First-principles data

| formula | space group | method | net magnetization [T] | spin polarization at the Fermi level [%] |
|---|---|---|---|---|
| ScMg4 | I4/m | r2SCAN | 0.039 | 4 |